First-principles data

Task: estimate the r2SCAN result for ZrCu6Ga6 (Immm).
Answer: interband ε2 (3 eV) 25 and interband ε2 (5 eV) 8.3

Q: What does r2SCAN+rVV10 give for C10H10BrF6N2P (P21/c)?
A: The electron density of states mass is 1.9 m_e, the effective density of conduction states at 300 K is 6.7e+19 per cm³, the distance to the next conduction band is 0.08 eV, the hole mass is 1.9 m_e, the hole density of states mass is 8.2 m_e and the effective density of valence states at 300 K is 5.9e+20 per cm³.

Q: What does r2SCAN give for Ru₂La₂Si₂B (C2/m, #12)?
A: The mean Bader charge (La) is 1.55 e, the mean Bader charge (Ru) is -1.10 e, the mean Bader charge (Si) is -0.21 e and the mean Bader charge (B) is -0.47 e.

Task: estimate the r2SCAN result for Tc₂LaC₂ (Fddd, #70).
Answer: plasma frequency 2.59 eV, rms Fermi velocity 3.04 ×10⁵ m/s, resistivity times mean free path 24.3 ×10⁻¹⁶ Ω m², lowest plasma frequency 2.20 eV, highest plasma frequency 3.20 eV and resistivity times mean free path along best axis 17.5 ×10⁻¹⁶ Ω m²

Task: estimate the r2SCAN result for AgPd₄Y₅ (P4/mmm, #123).
Answer: resistivity times mean free path along worst axis 11.4 ×10⁻¹⁶ Ω m²

Q: What does HSE06 give for C₁₃H₈N₂O₅ (P-1, #2)?
A: The theoretical least direct gap is 3.79 eV and the theoretical band gap with spin-orbit coupling is 3.77 eV.

Q: What does r2SCAN+rVV10 give for AgBaAsTe₃ (P2₁/m, #11)?
A: The electron density of states mass is 0.60 m_e, the effective density of conduction states at 300 K is 1.2e+19 per cm³, the distance to the next conduction band is 0.49 eV, the hole mass is 0.62 m_e, the hole density of states mass is 0.90 m_e and the effective density of valence states at 300 K is 2.1e+19 per cm³.

Task: estimate the r2SCAN result for Ir₃Ni₅ (Cmmm, #65).
Answer: sizes of spin moments (with spin-orbit coupling, Ir) 0.13 μB and net spin moment (with spin-orbit coupling) 1.82 μB per formula unit